First-principles data

Calculations on La3Ni2Ag4 in C2/m with r²SCAN yield a plasma frequency of 3.29 eV, a Fermi velocity vF (rms) of 3.82 ×10⁵ m/s, a ρλ of 18.6 ×10⁻¹⁶ Ω m², a lowest plasma frequency ωp of 3.05 eV, an ωp,max of 3.66 eV and a ρλ product along the best axis of 15.3 ×10⁻¹⁶ Ω m².

Calculations on tetragonal RuAuAl2 in No. 123 with r²SCAN yield a plasma frequency of 5.58 eV, a Fermi velocity vF (rms) of 8.14 ×10⁵ m/s, a ρλ of 14.3 ×10⁻¹⁶ Ω m², a lowest plasma frequency ωp of 3.78 eV, an ωp,max of 6.29 eV and a ρλ product along the best axis of 11.6 ×10⁻¹⁶ Ω m².

With r²SCAN, we obtain for orthorhombic PdPt2B in No. 63 a plasma frequency of 4.95 eV, a Fermi velocity vF (rms) of 5.40 ×10⁵ m/s, a ρλ of 11.9 ×10⁻¹⁶ Ω m², a lowest plasma frequency ωp of 4.49 eV, an ωp,max of 5.70 eV and a ρλ product along the best axis of 9.28 ×10⁻¹⁶ Ω m².

Calculations on orthorhombic SrIrCu3 in No. 63 with r²SCAN yield a plasma frequency of 4.07 eV, a Fermi velocity vF (rms) of 5.13 ×10⁵ m/s, a ρλ of 16.1 ×10⁻¹⁶ Ω m², a lowest plasma frequency ωp of 3.06 eV, an ωp,max of 5.50 eV and a ρλ product along the best axis of 9.24 ×10⁻¹⁶ Ω m².

Calculations on tetragonal RbFeIrAs2 in No. 119 with r²SCAN yield a plasma frequency of 1.42 eV, a Fermi velocity vF (rms) of 3.81 ×10⁵ m/s, a ρλ of 98.3 ×10⁻¹⁶ Ω m², a lowest plasma frequency ωp of 1.13 eV, an ωp,max of 1.55 eV and a ρλ product along the best axis of 86.6 ×10⁻¹⁶ Ω m².

Calculations on monoclinic V5Al8 in No. 8 with r²SCAN yield a plasma frequency of 1.40 eV, a Fermi velocity vF (rms) of 1.61 ×10⁵ m/s, a ρλ of 45.2 ×10⁻¹⁶ Ω m², a lowest plasma frequency ωp of 1.19 eV, an ωp,max of 1.58 eV and a ρλ product along the best axis of 36.3 ×10⁻¹⁶ Ω m².

With r2SCAN+rVV10, we obtain for orthorhombic La2PdTe in No. 63 a plasma frequency of 2.35 eV, a Fermi velocity vF (rms) of 3.05 ×10⁵ m/s, a ρλ of 29.7 ×10⁻¹⁶ Ω m², a lowest plasma frequency ωp of 1.51 eV, an ωp,max of 2.73 eV and a ρλ product along the best axis of 23.0 ×10⁻¹⁶ Ω m².

With r²SCAN, we obtain for orthorhombic Ca2MnIr2 in No. 71 a plasma frequency of 3.02 eV, a Fermi velocity vF (rms) of 3.83 ×10⁵ m/s, a ρλ of 23.3 ×10⁻¹⁶ Ω m², a lowest plasma frequency ωp of 2.25 eV, an ωp,max of 3.92 eV and a ρλ product along the best axis of 14.7 ×10⁻¹⁶ Ω m².

With r²SCAN, we obtain for Y2Mg15Zn2 in R-3m a plasma frequency of 3.29 eV, a Fermi velocity vF (rms) of 5.09 ×10⁵ m/s, a ρλ of 24.9 ×10⁻¹⁶ Ω m², a lowest plasma frequency ωp of 3.18 eV, an ωp,max of 3.50 eV and a ρλ product along the best axis of 22.4 ×10⁻¹⁶ Ω m².

With r²SCAN, we obtain for orthorhombic La2MnIr2 in No. 71 a plasma frequency of 2.84 eV, a Fermi velocity vF (rms) of 3.15 ×10⁵ m/s, a ρλ of 21.3 ×10⁻¹⁶ Ω m², a lowest plasma frequency ωp of 2.38 eV, an ωp,max of 3.46 eV and a ρλ product along the best axis of 14.8 ×10⁻¹⁶ Ω m².

Calculations on MnPd5Au2 in Pbam with r²SCAN yield a plasma frequency of 4.02 eV, a Fermi velocity vF (rms) of 4.24 ×10⁵ m/s, a ρλ of 15.1 ×10⁻¹⁶ Ω m², a lowest plasma frequency ωp of 3.85 eV, an ωp,max of 4.28 eV and a ρλ product along the best axis of 14.0 ×10⁻¹⁶ Ω m².

With r²SCAN, we obtain for monoclinic Ni4CuSb in No. 12 a plasma frequency of 4.76 eV, a Fermi velocity vF (rms) of 4.05 ×10⁵ m/s, a ρλ of 9.40 ×10⁻¹⁶ Ω m², a lowest plasma frequency ωp of 4.04 eV, an ωp,max of 5.30 eV and a ρλ product along the best axis of 7.83 ×10⁻¹⁶ Ω m².

Calculations on D019 YAl3 in No. 194 with r²SCAN yield a plasma frequency of 4.41 eV, a Fermi velocity vF (rms) of 6.73 ×10⁵ m/s, a ρλ of 18.0 ×10⁻¹⁶ Ω m², a lowest plasma frequency ωp of 3.54 eV, an ωp,max of 5.78 eV and a ρλ product along the best axis of 10.9 ×10⁻¹⁶ Ω m².

With r²SCAN, we obtain for Au2CuAl in Fm-3m a plasma frequency of 9.00 eV, a Fermi velocity vF (rms) of 13.8 ×10⁵ m/s and a ρλ of 8.41 ×10⁻¹⁶ Ω m².

Calculations on orthorhombic ordered Ag7Sn0.5Ge0.5 in No. 38 with r²SCAN yield a plasma frequency of 6.13 eV, a Fermi velocity vF (rms) of 9.59 ×10⁵ m/s, a ρλ of 13.6 ×10⁻¹⁶ Ω m², a lowest plasma frequency ωp of 5.69 eV, an ωp,max of 6.48 eV and a ρλ product along the best axis of 12.6 ×10⁻¹⁶ Ω m².

Calculations on Sr3LaPt8 in R3m with r²SCAN yield a plasma frequency of 4.09 eV, a Fermi velocity vF (rms) of 3.62 ×10⁵ m/s, a ρλ of 11.9 ×10⁻¹⁶ Ω m², a lowest plasma frequency ωp of 4.04 eV, an ωp,max of 4.19 eV and a ρλ product along the best axis of 11.3 ×10⁻¹⁶ Ω m².

Calculations on rhombohedral Ca3Pd7Ga2 in No. 166 with r²SCAN yield a plasma frequency of 3.36 eV, a Fermi velocity vF (rms) of 4.87 ×10⁵ m/s, a ρλ of 22.8 ×10⁻¹⁶ Ω m², a lowest plasma frequency ωp of 2.82 eV, an ωp,max of 4.24 eV and a ρλ product along the best axis of 15.3 ×10⁻¹⁶ Ω m².

With r2SCAN+U, we obtain for cubic Ba2NiPaO6 in No. 225 a plasma frequency of 2.34 eV, a Fermi velocity vF (rms) of 4.05 ×10⁵ m/s, a ρλ of 37.2 ×10⁻¹⁶ Ω m² and a degree of transport spin polarisation of 100 %.

Calculations on orthorhombic SrFe2Sn2 in No. 59 with r²SCAN yield a plasma frequency of 2.19 eV, a Fermi velocity vF (rms) of 2.72 ×10⁵ m/s, a ρλ of 31.1 ×10⁻¹⁶ Ω m², a lowest plasma frequency ωp of 1.47 eV, an ωp,max of 2.99 eV and a ρλ product along the best axis of 18.5 ×10⁻¹⁶ Ω m².

With r²SCAN, we obtain for tetragonal La2Zn in No. 139 a plasma frequency of 3.97 eV, a Fermi velocity vF (rms) of 5.15 ×10⁵ m/s, a ρλ of 16.9 ×10⁻¹⁶ Ω m², a lowest plasma frequency ωp of 3.53 eV, an ωp,max of 4.17 eV and a ρλ product along the best axis of 15.1 ×10⁻¹⁶ Ω m².

With r²SCAN, we obtain for monoclinic Ca3Au7Si4 in No. 12 a plasma frequency of 3.83 eV, a Fermi velocity vF (rms) of 5.93 ×10⁵ m/s, a ρλ of 20.9 ×10⁻¹⁶ Ω m², a lowest plasma frequency ωp of 2.73 eV, an ωp,max of 5.01 eV and a ρλ product along the best axis of 11.8 ×10⁻¹⁶ Ω m².

Calculations on tetragonal PrMnGe in No. 129 with r²SCAN yield a plasma frequency of 0.24 eV, a Fermi velocity vF (rms) of 1.51 ×10⁵ m/s, a lowest plasma frequency ωp of 0.21 eV and an ωp,max of 0.25 eV.

With r²SCAN, we obtain for tetragonal TiTaZn2 in No. 123 a plasma frequency of 5.17 eV, a Fermi velocity vF (rms) of 6.07 ×10⁵ m/s, a ρλ of 11.6 ×10⁻¹⁶ Ω m², a lowest plasma frequency ωp of 3.69 eV, an ωp,max of 5.76 eV and a ρλ product along the best axis of 9.37 ×10⁻¹⁶ Ω m².

With r²SCAN, we obtain for triclinic Ag13Ga2 in No. 2 a plasma frequency of 6.59 eV, a Fermi velocity vF (rms) of 10.5 ×10⁵ m/s, a ρλ of 12.4 ×10⁻¹⁶ Ω m², a lowest plasma frequency ωp of 6.33 eV, an ωp,max of 6.93 eV and a ρλ product along the best axis of 11.2 ×10⁻¹⁶ Ω m².

Calculations on monoclinic Zr3Cu4Al2 in No. 12 with r²SCAN yield a plasma frequency of 2.96 eV, a Fermi velocity vF (rms) of 2.83 ×10⁵ m/s, a ρλ of 17.5 ×10⁻¹⁶ Ω m², a lowest plasma frequency ωp of 2.39 eV, an ωp,max of 3.51 eV and a ρλ product along the best axis of 12.4 ×10⁻¹⁶ Ω m².

With r²SCAN, we obtain for orthorhombic Sc4Co3Pt in No. 47 a plasma frequency of 4.68 eV, a Fermi velocity vF (rms) of 6.32 ×10⁵ m/s, a ρλ of 14.8 ×10⁻¹⁶ Ω m², a lowest plasma frequency ωp of 4.30 eV, an ωp,max of 5.16 eV and a ρλ product along the best axis of 12.3 ×10⁻¹⁶ Ω m².

Calculations on orthorhombic Ti2Co7 in No. 69 with r²SCAN yield a plasma frequency of 3.35 eV, a Fermi velocity vF (rms) of 2.48 ×10⁵ m/s, a ρλ of 13.3 ×10⁻¹⁶ Ω m², a lowest plasma frequency ωp of 2.39 eV, an ωp,max of 3.80 eV and a ρλ product along the best axis of 10.4 ×10⁻¹⁶ Ω m².

Calculations on rhombohedral BaSc2Ni9 in No. 166 with r²SCAN yield a plasma frequency of 2.71 eV, a Fermi velocity vF (rms) of 2.09 ×10⁵ m/s, a ρλ of 16.1 ×10⁻¹⁶ Ω m², a lowest plasma frequency ωp of 2.34 eV, an ωp,max of 2.88 eV and a ρλ product along the best axis of 14.6 ×10⁻¹⁶ Ω m².

With r²SCAN, we obtain for cubic Sc12Pd6Bi in No. 204 a plasma frequency of 1.68 eV, a Fermi velocity vF (rms) of 2.26 ×10⁵ m/s and a ρλ of 43.1 ×10⁻¹⁶ Ω m².

With r²SCAN, we obtain for TiAu6In2 in C2/m a plasma frequency of 4.37 eV, a Fermi velocity vF (rms) of 5.83 ×10⁵ m/s, a ρλ of 16.7 ×10⁻¹⁶ Ω m², a lowest plasma frequency ωp of 3.90 eV, an ωp,max of 4.84 eV and a ρλ product along the best axis of 14.2 ×10⁻¹⁶ Ω m².

With r²SCAN, we obtain for Fe7Ge in I4/mmm a plasma frequency of 4.91 eV, a Fermi velocity vF (rms) of 4.92 ×10⁵ m/s, a ρλ of 12.3 ×10⁻¹⁶ Ω m², a lowest plasma frequency ωp of 4.67 eV, an ωp,max of 5.02 eV and a ρλ product along the best axis of 11.1 ×10⁻¹⁶ Ω m².

Calculations on orthorhombic RbCH4 in No. 62 with r2SCAN+rVV10 yield a plasma frequency of 2.61 eV, a Fermi velocity vF (rms) of 6.35 ×10⁵ m/s, a ρλ of 46.2 ×10⁻¹⁶ Ω m², a lowest plasma frequency ωp of 0.76 eV, an ωp,max of 3.16 eV and a ρλ product along the best axis of 31.9 ×10⁻¹⁶ Ω m².